Computed values

Within PBEsol+D3(BJ), alpha-quartz SiO2 in P3221 (remark: doubtful: it includes the strain energy of another functional's geometry) is found to have a total energy with respect to the C2/c structure of -3.50 meV/atom.